First-principles data

[PET-OMAD-S (machine-learned potential)] Hf₂Pd₃PtAu₂ (space group #21): volume per atom = 16.2 Å³ per atom
[PET-MAD-S 1.6 (machine-learned potential)] CaHfP (space group #129): bulk modulus K = 81 GPa
[GGA-PBEsol] WV₂S₂Se₄ (space group #8) (remark: doubtful: it includes the strain energy of another functional's geometry): formation energy from the elements = -0.77 eV/atom
[GGA-PBEsol] NbPt₂ (space group #139): C13 = 179.3 GPa, C33 = 489.2 GPa, C44 = 99.01 GPa, Voigt-Reuss-Hill Poisson ratio ν_VRH = 0.379
[WC] SnGe₂Si₅ (space group #111), +2% uniaxial strain along [001] (remark: doubtful: the gap is so narrow that the bands may be crossed or inverted): calculated Eg (direct) = 0.117 eV
[SevenNet-0 (machine-learned potential)] YSc₃Ag₄ (space group #123): formation energy from the elements = -0.32 eV/atom
[HISS] Pt8NiAu (space group P4/m): density of states within about 0.4 eV of the Fermi energy = 0.445 states/eV per atom, degree of spin polarisation around EF = -43.96 %, largest on-site spin moment = 0.968 μB
[HSE06] MgZn₃Se₃Te (space group #25): density = 4.783 g/cc, mean nearest-neighbor separation = 2.521 Å, a-axis length = 4.159 Å, length of lattice vector b = 4.160 Å, unit-cell edge length c = 11.74 Å, avg. NN distance at the Mg site (4 neighbors) = 2.570 Å
[PBEsol+D3(BJ)] CdHgZn₂S₄ (space group #8): conduction-band effective mass = 0.11 m_e
[HSE12] Cs4Ca2Te3S (space group Cm): volume per atom = 47.6 Å³ per atom
[r2SCAN+D3(BJ)] HfSnS₄ (space group #156), +1.5% biaxial strain in the (0001) plane, other dimensions held: strain energy Es = 5.204 meV atom⁻¹, average in-plane stress (σxx + σyy)/2 (tensile > 0) = 2.490 GPa
[GGA-PBEsol] YSbO₄ (space group #141): lowest zone-centre optic mode frequency (negative when imaginary) = 53.83 1/cm, relative permittivity εr (electronic contribution, averaged over directions) = 4.056, mean long-wavelength refractive index = 2.014, extraordinary minus ordinary refractive index = 0.178
[HSE06] MoCoP (space group #189): calculated energy gap = 0.00 eV
[PET-MAD-S 1.6+D3(BJ) (machine-learned potential)] Fr2PdH6 (space group Fm-3m), at 3 GPa: volume per atom = 19.0 Å³ per atom
[MACE-MPA-0+D3(BJ) (machine-learned potential)] H₂InI₅ (space group #1): lowest zone-centre optic mode frequency (negative when imaginary) = 26.23 1/cm
[r²SCAN] CsRb₂PF₆ (space group #146): volume per atom = 20.7 Å³ per atom
[r2SCAN+rVV10] RhCu₂ (space group #139): formation energy from the elements = 0.07 eV/atom
[HSE06] GaInAl2O6 (space group P-3m1), on the lattice of ScInAl2O6: calculated Eg (direct) = 4.228 eV
[GGA-PBEsol] TaNb₂W₃ (space group #123): volume per atom = 16.5 Å³ per atom
[RPA@PBEsol] Sc₂RuPd (space group #123) (remark: doubtful: it includes the strain energy of another functional's geometry): formation energy from the elements = -0.82 eV/atom
[r²SCAN] BaAs2N (space group C2/m): avg. NN distance at the N site (3 neighbors) = 1.803 Å
[r²SCAN] Hf3ZrCN3 (space group Pmmm): formation energy from the elements = -1.83 eV/atom
[LDA] Ta₂PtCu₃ (space group #166), on the lattice of Ta2PtAl3: density of states within about 0.2 eV of the Fermi energy = 1.192 states/eV per atom
[HSE06] PtGe2 (space group Pnnm), +2% biaxial strain in the (001) plane: calculated energy gap = 0.00 eV [experiment: unstrained PtGe2 (Pnnm): band gap = 0 eV (metallic, no gap)]
[HISS] SnSi4Ge2C (space group Cm), -3% biaxial strain in the (001) plane (remark: doubtful): strain energy Es = 19.19 meV atom⁻¹
[GGA-PBEsol] AlB₃P₄ (space group #8), +0.8% biaxial strain in the (010) plane: strain energy Es = 1.822 meV atom⁻¹, average in-plane stress (σxx + σyy)/2 (tensile > 0) = 2.696 GPa
[GGA-PBEsol] In2PdNi (space group P4/mmm): volume per atom = 16.1 Å³ per atom
[HSE06] Ir₂Ni (space group #164): calculated energy gap = 0.00 eV
[LDA] Pt₃Rh (space group #187): volume per atom = 14.4 Å³ per atom
[PET-OMAD-S (machine-learned potential)] hcp Rh (space group P63/mmc) (remark: without LO-TO splitting): highest phonon wavenumber at q = 0 (without LO–TO splitting) = 244 1/cm
[HSE06] BaAg₃Ga (space group #107): density of states within about 0.4 eV of the Fermi energy = 0.383 states/eV per atom, highest phonon frequency at q = 0 for the cell used in the calculation = 169.1 1/cm
[r²SCAN] AlBAs2 (space group P-4m2), -1% biaxial strain in the (100) plane: lowest zone-centre optic mode frequency (negative when imaginary) = 82.10 1/cm, average lattice thermal conductivity at 300 K = 52.20 W m-1 K-1, κ_lat ⊥ c at 300 K = 60.97 W m-1 K-1, c-axis phonon thermal conductivity κph at T = 300 K = 34.65 W m-1 K-1, isotopically pure lattice thermal conductivity κ_pure at 300 K, averaged over x, y and z = 53.33 W m-1 K-1